| Crystal | Space group | Method | Result | experiment |
|---|---|---|---|---|
| Sr4ZnO5 | Pca21 | DFT-r2SCAN | theoretical density 5.08 g/cm3; decomposition energy (negative if stable) 26 meV/atom; cohesion energy 4.97 eV/atom | - |
| Fe2NiPt | P4/mmm | DFT-r2SCAN | theoretical density 12.00 g/cm3; decomposition energy (negative if stable) 59 meV/atom; cohesion energy 5.10 eV/atom; density of states at the Fermi level 0.67 per eV per atom | - |
| tetragonal WSi2 | I4/mmm | DFT-r2SCAN | theoretical density 9.90 g/cm3; decomposition energy (negative if stable) -101 meV/atom; cohesion energy 6.08 eV/atom; density of states at the Fermi level 0.06 per eV per atom | density 9870 kg/m³ (C11b) |
| Sm4EuNi3C | Pmmn | DFT-r2SCAN | theoretical density 7.40 g/cm3; decomposition energy (negative if stable) 63 meV/atom; density of states at the Fermi level 0.74 per eV per atom | - |
| Zn3CrN4 | I-42m | DFT-r2SCAN | theoretical density 5.62 g/cm3; decomposition energy (negative if stable) 18 meV/atom; cohesion energy 3.64 eV/atom | - |
| La3NiAlSe7 | P63 | DFT-r2SCAN | theoretical density 5.67 g/cm3; decomposition energy (negative if stable) -10 meV/atom; cohesion energy 4.91 eV/atom | - |
| GaSnO2 | P-3 | r2SCAN+rVV10 | theoretical density 5.61 g/cm3; decomposition energy (negative if stable) 111 meV/atom; cohesion energy 4.65 eV/atom; density of states at the Fermi level 0.01 per eV per atom | - |
| ZnGaPO | P21 | r2SCAN+rVV10 | theoretical density 4.74 g/cm3; decomposition energy (negative if stable) 64 meV/atom; cohesion energy 3.83 eV/atom | - |
| Ba3PbTe4 | Pm-3m | r2SCAN+rVV10 | theoretical density 5.69 g/cm3; decomposition energy (negative if stable) 36 meV/atom; cohesion energy 4.13 eV/atom | - |
| CdFe4V2O12 | P63/mmc | r2SCAN+U | theoretical density 4.53 g/cm3; decomposition energy (negative if stable) 69 meV/atom | - |
| V3Se5 | C2/m | r2SCAN+rVV10 | theoretical density 4.85 g/cm3; decomposition energy (negative if stable) 65 meV/atom; cohesion energy 4.44 eV/atom; density of states at the Fermi level 0.36 per eV per atom | - |
| LuAl3O6 | Pna21 | DFT-r2SCAN | theoretical density 5.64 g/cm3; decomposition energy (negative if stable) 121 meV/atom; cohesion energy 6.57 eV/atom | - |